Calculated properties

crystal & space group & method & result \\
\hline
Be5CP2 & P3m1 & a learned potential, on a structure that the potential relaxed and DFT didn't & volume of the MLFF-optimized structure without DFT optimization 10.52 Å^3/atom; ΔE_f with both energy and relaxation from an ML potential instead of DFT -0.169 eV per atom; energy relative to competing phases from a machine-learning potential, on a geometry optimized with the potential but not with DFT 183 meV/atom \\
TlOs2O4(PO4) & C2 & r²SCAN & formation energy from the elements -1.46 eV per atom \\